{"compound": "rhombohedral TlNbF6", "space_group": "R-3", "method": "r2SCAN meta-GGA", "magnetization M [μ_B/atom]": 0.00}
{"compound": "hexagonal BCl3", "space_group": "P63/m", "method": "r2SCAN meta-GGA", "magnetization M [μ_B/atom]": 0.00}
{"compound": "cubic K2HfTeO6", "space_group": "Fm-3m", "method": "r2SCAN+rVV10", "magnetization M [μ_B/atom]": 0.00}
{"compound": "Ca2MnIrSi2", "space_group": "P21/m", "method": "r2SCAN meta-GGA", "magnetization M [μ_B/atom]": 0.00}
{"compound": "tetragonal LuMg3", "space_group": "P4/nmm", "method": "r2SCAN meta-GGA", "remark": "the magnetic order is undecided", "magnetization M [μ_B/atom]": 0.07}
{"compound": "NiRhBi2", "space_group": "P-3m1", "method": "r2SCAN meta-GGA", "magnetization M [μ_B/atom]": 0.00}
{"compound": "tetragonal TlPb2Se6", "space_group": "I4/mcm", "method": "r2SCAN+rVV10", "magnetization M [μ_B/atom]": 0.00}
{"compound": "tetragonal Ca2Ir5B2As", "space_group": "P4/mbm", "method": "r2SCAN meta-GGA", "magnetization M [μ_B/atom]": 0.00}
{"compound": "Cs3TlV2O6F2", "space_group": "P-3m1", "method": "r2SCAN meta-GGA", "magnetization M [μ_B/atom]": 0.00}
{"compound": "Sr2ZnGe2OS6", "space_group": "P-421m", "method": "r2SCAN meta-GGA", "magnetization M [μ_B/atom]": 0.00}
{"compound": "tetragonal BaAl2", "space_group": "P4/nmm", "method": "DFT (PBE)", "magnetization M [μ_B/atom]": 0.00}
{"compound": "CaPtGe", "space_group": "Pnma", "method": "DFT (PBE)", "magnetization M [μ_B/atom]": 0.00}
{"compound": "orthorhombic ordered GaAlSe0.5S2.5", "space_group": "Pmc21", "method": "optB86b-vdW", "magnetization M [μ_B/atom]": 0.00}
{"compound": "monoclinic HoWSiB2", "space_group": "P21/m", "method": "r2SCAN meta-GGA", "remark": "4f moments left out", "magnetization M [μ_B/atom]": 0.00}
{"compound": "hexagonal NaBaBi", "space_group": "P-62m", "method": "r2SCAN+rVV10", "magnetization M [μ_B/atom]": 0.00}
{"compound": "hexagonal AcS", "space_group": "P63/mmc", "method": "r2SCAN+rVV10", "magnetization M [μ_B/atom]": 0.00}
{"compound": "NaAlF4", "space_group": "Cmcm", "method": "r2SCAN meta-GGA", "magnetization M [μ_B/atom]": 0.00}
{"compound": "orthorhombic FeSi2", "space_group": "Cmcm", "method": "r2SCAN meta-GGA", "magnetization M [μ_B/atom]": 0.00}
{"compound": "orthorhombic Ac2AsO2", "space_group": "Cmce", "method": "DFT (PBEsol)", "magnetization M [μ_B/atom]": 0.00}
{"compound": "Na4ZnO3", "space_group": "C2/m", "method": "r2SCAN meta-GGA", "magnetization M [μ_B/atom]": 0.00}
{"compound": "orthorhombic CsBeBN2", "space_group": "Fmmm", "method": "r2SCAN+rVV10", "magnetization M [μ_B/atom]": 0.00}
{"compound": "monoclinic Tb2W2Si2C", "space_group": "C2/m", "method": "r2SCAN meta-GGA", "remark": "4f moments left out", "magnetization M [μ_B/atom]": 0.00}
{"compound": "rhombohedral CaYPd2", "space_group": "R3", "method": "r2SCAN meta-GGA", "magnetization M [μ_B/atom]": 0.00}
{"compound": "InSnF3", "space_group": "R3c", "method": "optB86b-vdW", "magnetization M [μ_B/atom]": 0.00}
{"compound": "rock salt LaO", "method": "DFT (PBE)", "magnetization M [μ_B/atom]": 0.00}
{"compound": "BaLa3PbBi", "space_group": "P4/nmm", "method": "DFT (PBE)", "magnetization M [μ_B/atom]": 0.00}
{"compound": "CsAu4Sn4", "space_group": "P3m1", "method": "DFT (PBE)", "magnetization M [μ_B/atom]": 0.00}
{"compound": "tetragonal CsSrRh4Ge4", "space_group": "P4/mmm", "method": "r2SCAN meta-GGA", "magnetization M [μ_B/atom]": 0.00}
{"compound": "BaNiPoO6", "space_group": "P312", "method": "r2SCAN+rVV10", "magnetization M [μ_B/atom]": 0.00}
{"compound": "orthorhombic TbNi4Si", "space_group": "Cmmm", "method": "r2SCAN meta-GGA", "remark": "4f moments left out", "magnetization M [μ_B/atom]": 0.00}
{"compound": "hexagonal UO3", "space_group": "P6/mmm", "method": "r2SCAN meta-GGA", "magnetization M [μ_B/atom]": 0.00}
{"compound": "orthorhombic La5Rh4P", "space_group": "Immm", "method": "r2SCAN meta-GGA", "magnetization M [μ_B/atom]": 0.00}